{"formula": "TaNb2O3", "sg": "P4/mmm", "xc": "r2SCAN", "E_f [eV atom⁻¹]": -2.20}
{"formula": "Cs2K2PdTe2Cl2", "sg": "Cmmm", "xc": "r2SCAN+rVV10", "E_f [eV atom⁻¹]": -1.54}
{"formula": "PaV44", "sg": "I4/mmm", "xc": "r2SCAN", "E_f [eV atom⁻¹]": 0.00}
{"formula": "Ba2CeBiO6", "sg": "P-1, No. 2", "xc": "r2SCAN", "E_f [eV atom⁻¹]": -2.70}
{"formula": "ErRh2Si3", "sg": "P6/mmm, No. 191", "xc": "PBEsol", "E_f [eV atom⁻¹]": -0.88}
{"formula": "Ba3Sc2Te2O12", "sg": "P42/mcm, No. 132", "xc": "r2SCAN", "E_f [eV atom⁻¹]": -2.62}
{"formula": "Ni2RuPt4Ag2", "sg": "P-3m1, No. 164", "xc": "r2SCAN", "E_f [eV atom⁻¹]": -0.02}
{"formula": "B20 manganese monogermanide", "xc": "r2SCAN", "E_f [eV atom⁻¹]": -0.07}
{"formula": "La6NiCu2Ge3", "sg": "P21/m, No. 11", "xc": "r2SCAN", "E_f [eV atom⁻¹]": -0.59}
{"formula": "Ni2GaSi3", "sg": "Pn-3m, No. 224", "xc": "r2SCAN", "E_f [eV atom⁻¹]": -0.37}
{"formula": "Zn6Al10B", "sg": "R3m", "xc": "r2SCAN", "E_f [eV atom⁻¹]": 0.09}
{"formula": "Ti4Sb2O", "sg": "I4/mmm, No. 139", "xc": "r2SCAN", "E_f [eV atom⁻¹]": -1.12}
{"formula": "KYPt4", "sg": "P6/mmm, No. 191", "xc": "r2SCAN", "E_f [eV atom⁻¹]": -0.67}
{"formula": "BaIrSi", "sg": "Cmce, No. 64", "xc": "r2SCAN", "E_f [eV atom⁻¹]": -0.84}
{"formula": "LaZnSnO", "sg": "P4/nmm", "xc": "PBEsol", "E_f [eV atom⁻¹]": -1.64}
{"formula": "K12Hg2BiTe5", "sg": "R-3m, No. 166", "xc": "r2SCAN+rVV10", "E_f [eV atom⁻¹]": -0.98}